{"compound": "Zn3Mo2N4", "space_group": "P3m1", "method": "r2SCAN", "ρ [g cm⁻³]": 7.47, "E_hull (compound itself excluded from the hull) [meV/atom]": 27, "crystal binding energy relative to isolated atoms [eV per atom]": 4.23, "electronic density of states at the Fermi level N(EF) [per eV per atom]": 0.10}